{"compound": "1T-ZrTe2", "space_group": "P-3m1", "system": "Li substituting for Zr, sublattice concentration 1/9", "method": "PBEsol", "DOS near E_F (about ±0.4 eV) [states/eV per atom]": 0.374}
{"compound": "V2HfP", "space_group": "Cmcm", "system": "(100) face, 8.3 Å thin film", "method": "r²SCAN+D3(BJ)-ATM", "DOS near E_F (about ±0.2 eV) [states/eV per atom]": 0.736}
{"compound": "Au5Co", "space_group": "P4/mmm", "method": "SevenNet-l3i5 (machine-learned potential)", "C44 [GPa]": 23.37, "ν (Hill average)": 0.445, "aggregate compressional wave velocity V_P [km s⁻¹]": 3.287, "isotropic aggregate V_S [km s⁻¹]": 1.034, "Debye temperature from elastic constants [K]": 136.9}
{"compound": "AlAgGeSe4", "space_group": "I-4", "system": "Br substituting for Se, sublattice concentration 1/20", "method": "HSE06", "a [Å]": 5.904, "length of lattice vector c [Å]": 10.53, "average distance from the dopant site to its 3 nearest neighbors [Å]": 2.746, "atomic volume change ΔΩ/Ω_0 [%]": 2.035}